Computed values

Calculations on TaPdAl [I4mm] with r2SCAN yield a cell volume per atom of 15.4 Å³ per atom.
Calculations on C4H14Ga2N2Se5 [C2/c] with r²SCAN+rVV10 yield an energy separation between the two highest valence bands of 0.04 eV.